Calculated properties

KV2I6 [#12] by r2SCAN+U+rVV10 → G 8 GPa, elastic modulus 20 GPa